{"compound": "HfO₂", "space_group": "Pca2₁, no. 29", "system": "O vacancy defect next to Ti incorporated on the Hf sublattice, charge -2, spin 1, on the O site with 4 Hf at a mean 2.18 Å, about C1 symmetry, nucleus: Ti with 6 O at 2.19 to 2.36 Å, part of the defect and with the most spin", "method": "r2SCAN on HSE06 geometries", "remark": "not checked against measurements; the electron may be partly the host's own", "nuclear quadrupole coupling constant CQ of ⁴⁷Ti [MHz]": -26.1}
{"compound": "α-cristobalite SiO2(101) with 4.9 single silanols per nm²", "system": "band of the O-H stretch of weakly hydrogen-bonded OH bonded to Si (4 modes per cell) at the reacting site before the step O-MoOCl3* + H → O-MoOCl2* + HCl (earlier: MoOCl4 binds at O-H and loses Cl as HCl), 1.6 nm² cell", "method": "r2SCAN+rVV10", "remark": "such values missed their lab check in r2SCAN+rVV10", "intensity-weighted ⟨ν̃_harm⟩ [cm⁻¹]": 3757, "harmonic vibrational frequency upon H-to-D isotopic substitution [cm⁻¹]": 2736}